Calculated properties

Calculations on interstitial helium at a (0001) stacking fault, (4,1) in Zhdanov notation, in SiC in P6_3mc (4H polytype, Zhdanov symbol read towards the Si-terminated face, charge state q = 0) with r²SCAN (VASP) yield a q_Bader(He) at the lowest-energy site near the fault centre of -0.1 e and a shortest He-Si bond length on the energetically lowest site close to the fault's centre of 2.010 angstrom.